Simulation summary

Task: estimate the PET-OMat-S (machine-learned potential) result for the scandium tin nitride Sc3SnN (Pm-3m, #221).
Answer: ΔHf -1.19 eV atom⁻¹

Task: estimate the DFT (r2SCAN) result for ordered AlSb0.25As0.75 (P-43m, #215).
Answer: electron band mass 0.18 m_e

Q: What does DFT (r2SCAN) give for a nanosheet of ordered W0.5Mo0.5S2 (remark: doubtful: it includes the strain energy of another functional's geometry)?
A: The ΔHf is -0.96 eV atom⁻¹.

Q: What does DFT (PBEsol) give for VWO5 (Pmn21) (spins ferromagnetic)?
A: The ΔHf is -2.31 eV atom⁻¹.

Task: estimate the DFT (PBEsol) result for the rhenium molybdenum oxide ReMoO6 (P4/mmm, #123).
Answer: average volume per atom 13.5 Å³ per atom

Task: estimate the DFT (r2SCAN) result for TiNbCN (P4/mmm).
Answer: lowest q = 0 optical phonon frequency ν_opt (minus sign if imaginary) 231.1 cm^-1

Q: What does PET-MAD-S 1.6 (machine-learned potential) give for NbNi3 intermetallic (Pmmn, #59) (biaxially strained by -0.75% in the (001) plane)?
A: The strain energy per atom is 1.453 meV/atom and the mean in-plane normal stress in the tension-positive convention is -2.624 GPa.

Q: What does DFT (PBE) give for the niobium tungsten vanadium oxide Nb2WVO8 (C2/m, #12) (+1.6% biaxial strain in (100), no Poisson relaxation) (remark: not the ground state)?
A: The average nearest-neighbor distance is 2.011 Å, the shortest O–neighbor distance in the first coordination shell is 1.972 Å and the distance from O to its farthest first-shell neighbor is 2.088 Å.

Task: estimate the PET-MAD-S 1.6 (machine-learned potential) result for ZrSi3C2Ge2 (Pmm2, #25) (remark: without LO-TO splitting).
Answer: ω_max(Γ) 832 cm^-1

Task: estimate the TPSS result for strontium monoxide (Fm-3m, #225) (constrained to the BaO lattice).
Answer: calculated direct gap Eg,dir 2.713 eV
Experimentally, unstrained SrO (NaCl type, Fm-3m) has a smallest direct gap of 5.79 eV (single crystal, 2 K, direct gap at X point).

Q: What does PET-OMat-S (machine-learned potential) give for Zr3Sn intermetallic (Fm-3m, #225) (constrained to the Ti3Sn lattice)?
A: The lowest q = 0 optical phonon frequency ν_opt (minus sign if imaginary) is 168.4 cm^-1.

Q: What does DFT (PBE) give for the scandium aluminum antimonide ScAl2Sb3 (P-6m2, #187)?
A: The average volume per atom is 24.4 Å³ per atom.